Experimentally, SiO2 (amorphous) has an ionisation energy of 9.4 eV. According to GGA-PBEsol, the (0001) face of low quartz (silicon dioxide) (9.1 Å film) has an ionization potential of 8.36 eV.
At the GGA-PBEsol level, the (100) surface of γ-P3N5 (Imm2) (5.2 Å film) shows an ionization potential of 6.75 eV.
At the r²SCAN level, the (100) face of monoclinic Al4N3F3 (C2) (16.4 Å film) shows an ionization potential of 4.90 eV.
According to SCAN, the (010) face of orthorhombic AlGaInAs3 (Imm2) (10.3 Å film) has an ionization potential of 5.17 eV.
At the HSE06@PBE level, the (11-20) surface of Li2TaNbO6 (R-3) (7.8 Å film) (remark: doubtful: the cell's symmetry or starting geometry may have kept it from a lower structure) shows an ionization potential of 8.11 eV.
At the LDA+SOC level, the (11-20) face of CuPt-ordered In2PAs (8.4 Å film) shows an ionization potential of 5.24 eV.
According to LDA, the (110) surface of GeSiO4 (I41md) (8.6 Å film) has an ionization potential of 8.72 eV.
According to HSE06@PBE, a 2D slab of 3R-molybdenum(IV) selenide (R3m) (4 layers) (remark: doubtful: the step to a band edge, which was taken from another method's bands, may not hold here) has an ionization potential of 5.21 eV.